Calculated properties

## MgAl2SiN4 (space group Pnma)
r2SCAN+rVV10 results
ΔEf: -1.54 eV/atom

## Zr₃Nb₅Cu₄ (space group P4/mmm)
r2SCAN meta-GGA results
ΔEf: -0.06 eV/atom

## ScAsSe₂S (space group P2₁/m)
r2SCAN+rVV10 results
ΔEf: -1.10 eV/atom

## La₂NiSe₂S₂ (space group I4/mmm)
r2SCAN meta-GGA results
ΔEf: -1.85 eV/atom